First-principles data

Formula; Case; Functional; Remark; Stable charge across the gap of amorphous In2O3 [e]
H interstitial near the amorphous HfO2/amorphous In2O3 interface; 0.5 Å into the amorphous HfO2 from interface 2, bonded to 1 O at charge +1, bonded to 2 In at charge -1; HISS; "one site in one model; shallow levels aren't counted; its depth differs with its charge"; 1